1. the transition state of the gas-phase ligand exchange AlH(CH3)2 + Si(CH3)3(N(CH3)2) → Al(N(CH3)2)(CH3)2 + SiH(CH3)3, singlet path: ωB97X-D3(BJ) Al-H distance (breaking bond) 1.75 Å, Al-H Mayer bond order (breaking bond) 0.38, Si-N distance (breaking bond) 2.21 Å, Si-N Mayer bond order (breaking bond) 0.43, Al-N distance (forming bond) 1.89 Å, Al-N Mayer bond order (forming bond) 0.71
2. reactant complex of the gas-phase ligand exchange MoH2Cp2 + Al(N(CH3)2)3 → MoH(N(CH3)2)Cp2 + AlH(N(CH3)2)2, 2S+1 = 1: ωB97X-D3(BJ) Al-H distance (bond that the reaction forms) 1.91 Å, Al-H Mayer bond order (bond that the reaction forms) 0.18